When dissociation of adsorbed BHOC(CH3)(CHC(CH3)(O)) into adsorbed BOC(CH3)(CHC(CH3)(O)) and an adsorbed H atom on the (321) surface of Mo is calculated with harmonic transition-state theory on RPBE//rev-vdW-DF2, the log₁₀ of the forward rate constant kf (s⁻¹) at 200 °C is 11.8, the log₁₀ of the forward rate constant kf (s⁻¹) at 300 °C is 12.1, the log₁₀ of the forward rate constant kf (s⁻¹) at 400 °C is 12.3 and the log10 of the reverse rate constant in s⁻¹ at 300 °C, per site at unit coverages is 10.8.
We ran harmonic transition-state theory on RPBE//rev-vdW-DF2 on the reaction CH3C(C)(CH3)NH2* → CH3C(C)CH3* + NH2* on Ru(0001) and found that its log₁₀ of the forward rate constant kf (s⁻¹) at 200 °C is 3.1, its log₁₀ of the forward rate constant kf (s⁻¹) at 300 °C is 4.9, its log₁₀ of the forward rate constant kf (s⁻¹) at 400 °C is 6.2 and its log10 of the reverse rate constant in s⁻¹ at 300 °C, per site at unit coverages is 0.8.